Simulation summary

## free-standing (110) film of 3 cation layers cut from zinc blende (F-43m) AlN, 4.4 x 4.4 x 4.4 Å reference cell for hkl, uncovered surfaces
PBEsol on r2SCAN+rVV10 geometries results
remark: not checked against measurements
E_surf (mean of both faces): 2.5 J/m²
excess energy over wurtzite bulk (P63mc): 1469.0 meV per cation
energy of the crystal that it was cut from relative to the bulk wurtzite (P63mc) phase: 44.7 meV per cation
magnitude of the vacuum-level offset between the two faces: 0.00 eV

## orthorhombic Sc3Ni2Si3 (Cmcm, #63), crystal structure from r²SCAN, cell edges a, b, c in order of increasing length
LAK results
average Fermi velocity: 4.04 ×10⁵ m/s

## reactant complex of the gas-phase insertion Si(CH3)3(N(CH3)2) + SiCl2 → CH3N(CH3)Si(CH3)2SiCl2CH3, S = 0
r2SCAN-D4//ωB97X-D3(BJ) results
remark: not checked against measurements
298 K enthalpy referenced to the isolated reactants: -99.7 kJ/mol

## initially bare Si(100), with buckled dimers (p(2×2)), after adding 13.5 F per nm², one impact of a neutral 25 eV Ar atom, incident along the normal, on a line that passes 1.99 Å from F 0.9 Å above the top and 1.23 Å from F 0.2 Å below the top, slab at 0 K, depths below the host's highest atom, negative above it
r2SCAN molecular dynamics results
remark: one trajectory, not a mean
increase in potential energy at t = 1.2 fs: -0.02 eV
increase in potential energy at t = 7.1 fs: 0.03 eV
increase in potential energy at t = 13 fs: 0.41 eV
increase in potential energy at t = 19 fs: 1.90 eV
increase in potential energy at t = 25.4 fs: 5.23 eV
increase in potential energy at t = 28.2 fs: 5.83 eV

## 4H-SiC (P6_3mc, #186), I-for-C substitution (IC), substitutional site 2b, coordination number 4 with Si ligands, mean bond length at the site 1.88 Å
DD-RSH-CAM results
remark: this charge state isn't settled
nearest-neighbour I–Si distance, charge state 0: 2.41 angstrom
distance of the I atom from the lattice site, charge 0: 0.07 angstrom
nearest-neighbour I–Si distance, charge state -1: 2.40 angstrom
distance of the I atom from the lattice site, charge -1: 0.12 angstrom

## W (110), bare, reaction [C5H7O2]* + HfCl4 → Cl* + [C5H7O2]HfCl3* at a full inhibitor layer of acetylacetone (enol) (bound by Hacac → C5H7O2* + ½ H2; 2.7 per nm²), cell footprint 1.48 nm²
r2SCAN+rVV10 results
remark: not checked against measurements
reaction energy to the adsorbed products, relative to the separated reactants: -0.07 eV

## monoclinic Hf2NiP (P2_1/m, #11), r²SCAN meta-GGA geometry, axes labelled c, a, b from longest to shortest
r2SCAN + spin-orbit coupling + Boltzmann transport with a constant mean free path results
remark: not checked against measurements
transverse orbital magnetoresistance Δρ/ρ at Bλ = 100 T nm (averaged over three axes): 1.7 %
transverse orbital magnetoresistance Δρ/ρ at Bλ = 1000 T nm (averaged over three axes): 45 %
relative resistivity change from orbital motion in a longitudinal magnetic field, averaged over three axes at Bℓ = 100 T nm: 0.73 %
relative resistivity change from orbital motion in a longitudinal magnetic field, averaged over three axes at Bℓ = 1000 T nm: 19 %

## low-density non-crystalline InGaZnO4 (mass density 5.53 g/cm³), O atom (neighbours Ga at 1.83 Å (which has 4 O), In at 2.13 Å (5 O), In at 2.13 Å (5 O)), quenched structure 4, no defects, broadening of 1 eV, energy axis shifted so the ZnO peak matches experiment
r2SCAN with half a core hole results
remark: such values missed their lab check; a learned potential made the glass
O K-edge absorption threshold (taken at a cross-section of 0.25 Mb): 531.72 eV
center of mass of the O K-edge XAS spectrum between 528 and 548 eV: 538.83 eV
position of the 1st of 2 absorption peaks at the O K edge: 533.3 eV
photon energy of O K-edge absorption peak 2 of 2: 538.3 eV